Compound; Symmetry; System; Theory; Result
Sr2CoCu; #160; -; PBEsol+DMFT; "largest screened d-shell local moment in the paramagnetic phase 0.492 μB; maximum short-time (τ = 0) d-shell moment 1.369 μB; quasiparticle mass renormalization 1.622"
Co2AlSi; Fm-3m; -; PBEsol+DMFT; "largest screened d-shell local moment in the paramagnetic phase 0.302 μB; maximum short-time (τ = 0) d-shell moment 1.320 μB; quasiparticle mass renormalization 1.602"
Sc3Pd2Ni; #123; -; PBEsol+DMFT; "largest screened d-shell local moment in the paramagnetic phase 0.060 μB; maximum short-time (τ = 0) d-shell moment 1.021 μB; quasiparticle mass renormalization 1.069"
MoPt2-type VPt2; -; (001) biaxial strain, ε = +2%; PBEsol+DMFT; "largest screened d-shell local moment in the paramagnetic phase 0.368 μB; maximum short-time (τ = 0) d-shell moment 1.940 μB; quasiparticle mass renormalization 1.308"
D019 Ti3Sn; P63/mmc; -; PBEsol+DMFT; "largest screened d-shell local moment in the paramagnetic phase 0.247 μB; maximum short-time (τ = 0) d-shell moment 1.692 μB; quasiparticle mass renormalization 1.293"
V2Mn3Al; P4/mmm; -; PBEsol+DMFT; "largest screened d-shell local moment in the paramagnetic phase 1.149 μB; maximum short-time (τ = 0) d-shell moment 2.313 μB; quasiparticle mass renormalization 2.146"
TiVMo2N2; #44; -; PBEsol+DMFT; "largest screened d-shell local moment in the paramagnetic phase 0.166 μB; maximum short-time (τ = 0) d-shell moment 1.776 μB; quasiparticle mass renormalization 1.200"
CaRu2S2O4; #5; -; PBEsol+DMFT; "largest screened d-shell local moment in the paramagnetic phase 0.766 μB; maximum short-time (τ = 0) d-shell moment 1.843 μB; quasiparticle mass renormalization 1.592"
Zr2TiAu; P42/mmc; -; PBEsol+DMFT; "largest screened d-shell local moment in the paramagnetic phase 0.345 μB; maximum short-time (τ = 0) d-shell moment 1.680 μB; quasiparticle mass renormalization 1.168"
Ta2VN3; Cm; on the lattice of Ta2NbN3; PBEsol+DMFT; "largest screened d-shell local moment in the paramagnetic phase 0.048 μB; maximum short-time (τ = 0) d-shell moment 1.681 μB; quasiparticle mass renormalization 1.183"
WTi2Si6; #21; -; PBEsol+DMFT; "largest screened d-shell local moment in the paramagnetic phase 0.066 μB; maximum short-time (τ = 0) d-shell moment 1.637 μB; quasiparticle mass renormalization 1.069"
B19 MoRh; Pmma; -; PBEsol+DMFT; "largest screened d-shell local moment in the paramagnetic phase 0.102 μB; maximum short-time (τ = 0) d-shell moment 1.787 μB; quasiparticle mass renormalization 1.135"
Sr2MnO2Cl2; #139; -; PBEsol+DMFT; "largest screened d-shell local moment in the paramagnetic phase 4.785 μB; maximum short-time (τ = 0) d-shell moment 4.807 μB"
NiIr7; #225; -; PBEsol+DMFT; "largest screened d-shell local moment in the paramagnetic phase 0.331 μB; maximum short-time (τ = 0) d-shell moment 1.050 μB; quasiparticle mass renormalization 1.192"
Ni4SnSiO8; #216; external pressure of 8 GPa; PBEsol+DMFT; "largest screened d-shell local moment in the paramagnetic phase 1.868 μB; maximum short-time (τ = 0) d-shell moment 1.903 μB"
MoCo2; #227; -; PBEsol+DMFT; "largest screened d-shell local moment in the paramagnetic phase 0.409 μB; maximum short-time (τ = 0) d-shell moment 1.816 μB; quasiparticle mass renormalization 1.537"
MgRu2Al3; #123; -; PBEsol+DMFT; "largest screened d-shell local moment in the paramagnetic phase 0.033 μB; maximum short-time (τ = 0) d-shell moment 1.365 μB; quasiparticle mass renormalization 1.078"
Heusler TiFe2Sn; #225; -; PBEsol+DMFT; "largest screened d-shell local moment in the paramagnetic phase 0.159 μB; maximum short-time (τ = 0) d-shell moment 1.686 μB; quasiparticle mass renormalization 1.536"
TiHfCN; #25; -; PBEsol+DMFT; "largest screened d-shell local moment in the paramagnetic phase 0.134 μB; maximum short-time (τ = 0) d-shell moment 1.502 μB"
BaCoNiP2; #119; -; PBEsol+DMFT; "largest screened d-shell local moment in the paramagnetic phase 0.297 μB; maximum short-time (τ = 0) d-shell moment 1.436 μB; quasiparticle mass renormalization 1.317"
Ti2HfIn; #65; -; PBEsol+DMFT; "largest screened d-shell local moment in the paramagnetic phase 0.239 μB; maximum short-time (τ = 0) d-shell moment 1.664 μB; quasiparticle mass renormalization 1.200"
SrNi2Si; #166; -; PBEsol+DMFT; "largest screened d-shell local moment in the paramagnetic phase 0.054 μB; maximum short-time (τ = 0) d-shell moment 0.938 μB; quasiparticle mass renormalization 1.199"
ThCr2Si2-type LaNi2As2; -; (001) biaxial strain, ε = +1.5%; PBEsol+DMFT; "largest screened d-shell local moment in the paramagnetic phase 0.036 μB; maximum short-time (τ = 0) d-shell moment 0.974 μB; quasiparticle mass renormalization 1.206"
RhCu2Ga; #123; -; PBEsol+DMFT; "largest screened d-shell local moment in the paramagnetic phase 0.036 μB; maximum short-time (τ = 0) d-shell moment 1.119 μB; quasiparticle mass renormalization 1.052"